Simulation summary

1. bare molybdenum(110), MoO2Cl2 adsorbed on a full inhibitor layer of butanal (bound by butanal → C4H7O* + ½ H2; 5.9 per nm²), 10 Pa gas pressure, 1.54 nm² cell: transition-state theory on rev-vdW-DF2//r²SCAN+rVV10 (remark: not checked against measurements; it binds more strongly between the inhibitors; the adsorbed precursor is ionized, so this holds only at about one per cell; with estimated vibrations) log10 of the equilibrium site occupancy (fraction of sites) by the intact molecule at 400 °C, neglecting reactions -8.7
2. polar orthorhombic (Pca21) Hf0.5Zr0.5O2 with Be on 3.12% of the cation sites and compensating vacancies on 1.56% of the O sites, (111) film at 0% biaxial strain, one quasi-random Zr16Hf15BeO63 cell: r²SCAN+rVV10 (remark: not checked against measurements) average low-frequency dielectric constant at constant strain 22.6, static relative permittivity ε$_r$ along the film normal at constant strain 23.1, average high-frequency dielectric constant ε$_∞$ 4.81, ε$_a$ at fixed strain (static, long axis) 19.5, ε$_{22}$(0), electronic plus ionic, at fixed strain 24.3, static dielectric tensor component ε$_{33}$ at fixed strain, with 3 along the polar axis c 24.1
3. pair of neutral Si and Y atoms in vacuum, lowest state found, V(r)/(Z_1Z_2e²/4πε_0r): scalar-relativistic r²SCAN (remark: not checked against measurements) screening function at an interatomic distance of 0.2 Å 0.259, screening function at an interatomic distance of 0.25 Å 0.199, screening function at an interatomic distance of 0.3 Å 0.156, screening function at an interatomic distance of 0.35 Å 0.125, screening function at an interatomic distance of 0.4 Å 0.103, screening function at an interatomic distance of 0.45 Å 0.0853
4. Si(100)-(2×1):Cl with one Cl on each dimer atom, etch step (*Ge)(*Si)(*SiCl)SiCl → the surface without it + SiCl2(g) (SiCl2 leaving, with its neighbour's Cl; Ge in place of one of the site's Si neighbours), surface area of 1.18 nm² per cell: RPBE//r²SCAN+rVV10 (remark: r2SCAN+rVV10 missed its lab check on desorption; for the first to leave a perfect terrace) reaction energy to the separated products 3.78 eV, desorption energy of the gaseous reaction product -0.43 eV
5. amorphous InGaZnO$_4$ quenched at 3 K/ps, O atom (bonded to 2 In, 1 Ga and 1 Zn at 1.85 to 2.31 Å), sample 4, generated by quenching, no defect introduced: HSE06 on r²SCAN geometries (remark: such values missed their lab check; a learned potential made the glass) C_Q (e²qQ/h) of ¹⁷O 2.69 MHz
6. O vacancy close to the Si(001)/HfO$_2$ interface, depth 6.5 Å in a-HfO$_2$ from interface 1, top Si(001) face/HfO$_2$, site bound to 3 Hf: TASK (remark: one site in one model; one charge is only metastable; the same calculation in HSE06 missed its lab check) Fermi energy relative to the Si VBM at which charge states +1 and 0 are equally stable 1.26 eV
7. alpha-quartz silicon dioxide, complex of nitrogen substituting for oxygen and the copper interstitial (N$_{\mathrm{O}}$–Cu$_{\mathrm{i}}$), lowest-energy configuration for each charge state: DFT-HSE06 (remark: not checked against measurements) (+/0) CTL above the VBM 2.91 eV, shift per unit pressure of the (+1/0) defect level measured from the valence band edge, E$_T$ − E$_V$ 36 meV/GPa, d[E$_C$ − ε(+1/0)]/dP 69 meV/GPa
8. the aqueous cleavage of the In-O bond of In(OH)F(H2O)-OIn(OH)2(H2O) (a cluster model of In2O3) by OH⁻, 3 further explicit waters, etchant at 1 mol/L, hydrolysis: r²SCAN-D4/SMD//B3LYP-D4 (remark: this method missed its lab check; the metal has fewer neighbors than in many solids, so may react far more easily than its film; the metal may hold too few waters; ωB97M-V's barriers on metals are below measured ones; forms with a further bridge, which can be much lower, were left out) Δ‡G at 25 °C (greatest increase from the reactants or any preceding local minimum) 29.7 kJ/mol, log₁₀(k$_{TST}$/s⁻¹) per bond (25 °C, [etchant] = 1 M) 7.6
9. an isolated pair of neutral N and Ge atoms, lowest electronic state found, spin-unrestricted: scalar-relativistic r²SCAN net number of unpaired electrons at 0.4 Å 1, net number of unpaired electrons at 0.45 Å 1, net number of unpaired electrons at 0.5 Å 1, net number of unpaired electrons at 0.6 Å 1, net number of unpaired electrons at 0.7 Å 1, net number of unpaired electrons at 0.8 Å 1
10. non-crystalline Ga$_2$O$_3$, O atom (bonded to 3 Ga; to 2 Ga without the defect; 2.83 Å from the defect) at an O vacancy holding one H (charge -1; as H on metal; the missing O was bonded to 4 Ga; nearest metals Ga at 1.9 Å, Ga at 2.1 Å, Ga at 2.2 Å, Ga at 2.3 Å and Ga at 3.2 Å): DFT-r2SCAN (remark: not checked against measurements; a learned potential made the glass; metals trap two of the electrons, and in HSE06 such forms are almost never as stable as charge +1; without the cell's charged background, about 0.2 eV higher per unit of positive charge; with the core hole its sign may differ) O 1s binding energy shift in the initial-state approximation, relative to the O mean in the pristine film 0.07 eV, defect-induced initial-state shift in the O 1s binding energy of the same atom 0.54 eV
11. gaseous SOBr, name: bromooxosulfur: ωB97M-V//ωB97X-D3(BJ) (remark: not checked against measurements; a ground state's spin is unsure; spin-contaminated) anion vertical electron detachment energy (VEDE) 3.78 eV
12. O-terminated TiN(111) (1 ML of O on the sites of the next N layer, with H on one third of the O atoms), N atom (bonded to O, and to 3 Ti of the surface) of intact adsorbed NO, 1.08 nm⁻² coverage: r²SCAN+rVV10 (remark: an idealized termination; a bond of the surface opens) bond length d(N-O) 1.42 angstrom, shortest N–Ti bond length to the surface 2.00 angstrom, d$_{max}$(N–Ti_surf) 2.06 angstrom, Δz above the uppermost heavy atom of the adsorbate-free surface 0.1 angstrom